compound	space group	method	remark	energy of formation [eV/atom]
Ba1 Te4 Tl2	Cccm	LDA	doubtful: it includes the strain energy of another functional's geometry	-0.52